crystal; space group; case; theory; remark; classical capture barrier from the configuration-coordinate curves (electron capture at charge +1) [eV]; Marcus capture barrier (electron capture at charge +1) [eV]
monoclinic hafnia; P21/c, no. 14; Ti_i, N↑ − N↓ equivalent to 1 μB at q = +1 and 0 μB at q = 0; DD-r2SCAN; "the spin is unsure; such barriers missed their lab check, and real ones can be far lower"; 0.02; 0.01